First-principles data

- SiTi (Pnma), Br diffusing interstitially, stable configuration: substitutional Br on the Si sublattice plus the ejected Si atom: RPBE on rescaled r2SCAN geometries (remark: not checked against measurements; the lowest interstitial has a host atom off its site, which may take a high barrier to reach; in the undisturbed crystal it would dissolve less, bind to vacancies more strongly and perhaps move faster; the small cell strains the interstitial, raising its energy; the small cell strains the saddle, raising its energy; reaching this path from the most stable site may cost more) activation energy for migration along [010] neglecting zero-point energy 1.38 eV, migration energy Em along [010] including r2SCAN ZPE 1.38 eV